Sr2Ag3 (Cmcm)
functional: DFT-r2SCAN
Drude plasma energy ħΩ_p: 4.06 eV
rms electron group velocity at EF: 6.39 ×10⁵ m/s
λ × ρ0: 20.2 ×10⁻¹⁶ Ω m²
smallest principal plasma frequency: 3.59 eV
maximum plasma frequency: 4.48 eV
best-axis ρλ: 16.5 ×10⁻¹⁶ Ω m²

ScWTcOs (F-43m)
functional: DFT-r2SCAN
Drude plasma energy ħΩ_p: 3.33 eV
rms electron group velocity at EF: 6.11 ×10⁵ m/s
λ × ρ0: 28.8 ×10⁻¹⁶ Ω m²